fcc Au(111)/tetragonal InBi(001) interface by r2SCAN+rVV10 -> work of separation W_sep 0.930 J m⁻², shortest interatomic distance across the interface 2.89 Å, contact potential difference Φ(Au) − Φ(InBi) 0.890 eV